crystal  symmetry  system  expt.  method  calculated VBM–CBM gap [eV]
NbIr3  Pm-3m  +2.25% biaxial strain in the (001) plane  -  PBEsol  0.00
trigonal Zn3Hg2Cd3S8  P3m1, #156  -  -  r2SCAN0  2.51
rhombohedral Hf2CSb  R-3m, #166  -  -  HSE06  0.00
TiRu  P4/mmm  -  TiRu (B2, Pm-3m): band gap 0 eV (a metal, no gap)  HSE06  0.00